Formula  Symmetry  Case  Method  Remark  Result
Mn3Fe4Co  C2/m, no. 12  neutral missing Mn atom (v_Mn) (next to 4 Fe and 4 Mn), 32-site supercell  r2SCAN+rVV10  doubtful: the cell may not be fully relaxed  electronic DOS in a window of about ±0.4 eV centered on the Fermi energy 0.789 states/eV per atom; near-EF spin polarization -47.82 %; M_tot per cell 88.72 μ_B; maximum local spin moment 3.656 μ_B
SrAg5Al7  Imm2, no. 44  Pd replacing Ag (Pd_Ag) (12-fold site), 20% Pd-doped  PBEsol  -  electronic DOS in a window of about ±0.4 eV centered on the Fermi energy 0.301 states/eV per atom
Nb6Fe7  R-3m, no. 166  Hf replacing Nb (Hf_Nb) (8-fold site), 16.7% Hf-doped  SCAN+rVV10  -  electronic DOS in a window of about ±0.4 eV centered on the Fermi energy 0.890 states/eV per atom; near-EF spin polarization -7.23 %; M_tot per cell 9.903 μ_B; maximum local spin moment 1.973 μ_B
Ca3Cu7Ga2  C2/m, no. 12  Ge replacing Ga (Ge_Ga), 1 out of 6  HSE06  -  electronic DOS in a window of about ±0.4 eV centered on the Fermi energy 0.383 states/eV per atom
Y3Rh2AuIn3  P31m, no. 157  -  PBEsol  -  electronic DOS in a window of about ±0.4 eV centered on the Fermi energy 0.629 states/eV per atom
Zr3Nb4N7  Cm, no. 8  neutral missing Nb atom (v_Nb) (site 1 of 4), 42-site supercell  PBEsol  -  electronic DOS in a window of about ±0.4 eV centered on the Fermi energy 0.348 states/eV per atom
Ta2AlC MAX phase  -  -  rVV10  -  electronic DOS in a window of about ±0.4 eV centered on the Fermi energy 0.314 states/eV per atom
TaRu5Al4  P-1, no. 2  neutral missing Ru atom (v_Ru) (next to 6 Al, 6 Ru and 2 Ta), 30-site supercell  r²SCAN  -  electronic DOS in a window of about ±0.4 eV centered on the Fermi energy 0.516 states/eV per atom
Ta2Nb2Mn  I4/mmm, no. 139  -  mBEEF  -  electronic DOS in a window of about ±0.4 eV centered on the Fermi energy 0.831 states/eV per atom
famatinite Cu3SbS4  -  N replacing S (N_S), 25% N-doped  HSE06  -  electronic DOS in a window of about ±0.4 eV centered on the Fermi energy 0.416 states/eV per atom
ordered Pd5Se0.5S0.5  P-1, no. 2  -  LDA  -  electronic DOS in a window of about ±0.4 eV centered on the Fermi energy 0.853 states/eV per atom
Pt3Cu2Al10  I4/mmm  Zn substituting for Cu, 1 in 4  LDA  -  electronic DOS in a window of about ±0.4 eV centered on the Fermi energy 0.359 states/eV per atom